First-principles data

1. Mg on Ga's site with added H near the interface of pseudomorphic Al0.25Ga0.75N on GaN(0001), 3.7 Å inside GaN from interface 1, Al0.25Ga0.75N/GaN on the (0001) Ga face: hybrid DFT (HSE06) (remark: one site in one model; not checked against measurements) H passivation (binding) energy vs. interstitial H at 5.3 Å depth in GaN, EF − E_VBM = 0 in GaN, positive if bound 0.88 eV, energy to release H into an interstitial site 5.3 Å into GaN, Fermi level mid-gap in GaN 0.96 eV, energy to release H into an interstitial site 5.3 Å into GaN, Fermi level at the GaN conduction-band minimum 0.28 eV